r2SCAN+rVV10 run on Ni_3 on clean rutile TiO2(110), not reacted with the substrate (remark: this method missed its lab check; depends on the slab's thickness) finished: energy difference between heaped or upright and flat-lying structures (former minus latter) = 0.21 eV
DFT-r2SCAN run on isolated Ni atom dissolved in a-SiO2 (OH:Si = 1:6), total charge 0, sample mean over the set of cells (remark: the glass is a bond-switching model) finished: Ni Bader charge, initial configuration of migration = 1.15 e, net spin moment at the start of migration = 2 Bohr magnetons, d_min(Ni–X), X = any atom, migration initial state = 1.61 angstrom, elastic strain energy of the glass network at the start of migration = 6.34 eV
r2SCAN+rVV10//rev-vdW-DF2 run on bond cleavage in Si3H8* giving SiH3SiHSiH3* + H* on Si-terminated C54-TiSi2(111) after preadsorption of 5.9 I atoms nm⁻², slab cell with a surface area of 1.36 nm² (remark: the same calculation in rev-vdW-DF2 missed its lab check on clean surfaces' barriers; the layer has a lower arrangement that the search missed; it binds differently on the clean surface; the clean surface's value is doubtful) finished: transition-state destabilisation relative to the clean surface, both energies referenced to the gas (positive = less stable) = 1.57 eV
rev-vdW-DF2 run on clean Ru(0001) surface, band of the umbrella of CH3 bonded to three Ru (one mode per cell) at the reacting site before the step Me* → CH2* + H* (earlier: Me is adsorbed alone), 1.0 nm² per periodic cell (remark: such values missed their lab check in r2SCAN+rVV10) finished: harmonic vibrational wavenumber ν̃ = 1165 cm-1
r2SCAN on HSE06 geometries run on zinc-blende gallium arsenide, vanadium incorporated on the Ga sublattice, charge 0, spin 1, about Td symmetry, nucleus: As with 4 Ga at 2.45 to 2.46 Å, 6.18 Å from the atom with the most spin, mean of 12 alike finished: quadrupole coupling constant e²qQ/h of ⁷⁵As = 1.73 MHz, local spin population from Voronoi analysis = -0.003 electrons
rev-vdW-DF2 run on acac_ad + CH3CH2OH_ad → Hacac_ad + CH3CH2O_ad on the (111) surface of Cu, Hacac: acetylacetone (enol), acac: acetylacetonate finished: oxygen-hydrogen distance in the activated complex (bond being broken) = 1.38 angstrom, O···H distance in the TS geometry (bond making) = 1.10 angstrom, rigid-slab imaginary frequency at the first-order saddle point, given as a positive number = 175 cm-1, net adsorbate charge at the transition state from Bader analysis = -0.65 e, zero-point energy contribution to the forward activation barrier = -0.07 eV
PBEsol on rescaled r2SCAN geometries run on WC (tungsten carbide) in P-6m2, no. 187, V_C–P complex, 6 W and 8 C around the P atom, energy to form the vacancy counted, P2 gas as the P source, removed C placed in a pure C reservoir (remark: not checked against measurements) finished: solution energy E_sol excluding zero-point energy = -0.07 eV, dissolution energy with r2SCAN zero-point correction = 0.00 eV
PBEsol ΔSCF on r2SCAN+rVV10 geometries run on (2×1)-reconstructed Si(100) surface with each dimer atom capped by one F, N atom (in C6H16NSi; bonded to 2 C and Si) of reacted SiH3(NiPr2) (split into C6H16FNSi (with F from the slab, with no bond to the surface) and H (on Si)), adsorbed at an areal density of 0.85/nm² (remark: not checked against measurements; other products may be lower) finished: N 1s XPS chemical shift vs. the N atom bonded to 2 C and Si in the free SiH3(NiPr2) molecule = 0.10 eV